- ZrSnS₄ (I4̄): PBEsol static k value 10.3
- SrAgO2 (C2/m): r2SCAN+D4 (remark: doubtful) static k value 17.6
- ordered CdBeS₁.₅Se₀.₅ (R3m): PBEsol static k value 9.3
- rhombohedral barium titanium oxide (R3m), +2.25% strain along [112̄0], no Poisson relaxation: r²SCAN static k value 34.2; vs lab value: unstrained BaTiO3 (trigonal perovskite, R3m): static permittivity 500 (173 to 203 K, approximate, below 100 MHz)
- ordered Na₀.₅Li₀.₅SnCl₃ (R3): r²SCAN static k value 8.0
- KRb₃BeP₂ (R3m): r²SCAN static k value 8.1
- Ti3Pt3SnSi2 (Imm2): PBEsol (remark: doubtful) static k value 24.1
- rhombohedral potassium niobium oxide, under biaxial strain of -1% in the (112̄0) plane: PBEsol static k value 65.0; vs lab value: unstrained KNbO3 (perovskite, Amm2): static permittivity 700 (298 K)
- CaMgSi2P4 (I-4): PBEsol (remark: doubtful) static k value 17.9
- Rb2TlInO4 (P2/m), +2% biaxial strain in the (010) plane: r²SCAN static k value 13.0
- CsAgTe (P4/nmm): PBEsol (remark: doubtful) static k value 11.7
- 8H-ZnS (P63mc), +0.8% biaxial strain in the (11-20) plane: r²SCAN static k value 8.6; vs lab value: unstrained ZnS (cubic, F-43m): static permittivity 8.2 (single crystal, free (constant stress))
- BaCdOSe (P6₃mc), +1.5% biaxial (0001) strain at constant perpendicular cell length: LDA static k value 12.1
- Hf₂N₂Se (P6₃/mmc): PBEsol static k value 21.3
- InAlWO₆ (P3̄1c), under biaxial strain of +2% in the (0001) plane: r2SCAN+D3(BJ)-ATM static k value 24.1
- davemaoite (monocalcium silicate) (Pm3̄m), +1% [001] uniaxial strain: r²SCAN static k value 20.6; vs lab value: unstrained CaSiO3 (wollastonite, P-1): static permittivity 6.17 (293 K)
- LiF2 (P-1): PBEsol static k value 13.3
- CdSiN₂ (I4̄2d), under biaxial strain of -2.4% in the (001) plane: LDA static k value 10.2
- Li₂CdCl₂Br₂ (Cmmm): r2SCAN+D4 static k value 20.2
- AcBr₂I (Cmcm): PBEsol static k value 10.4
- LiBSe₂ (I4̄2d): BLYP static k value 8.3
- 27R-carborundum (R3m), under biaxial strain of -0.8% in the (0001) plane: PBEsol static k value 10.6; vs lab value: unstrained SiC (6H, P63mc): static permittivity 9.7 (298 K)
- Cs2CdZnF6 (Fm-3m): PBEsol static k value 8.8
- Al₅P₂AsN₂ (I4̄m2), under an applied pressure of 6 GPa: PBEsol static k value 12.4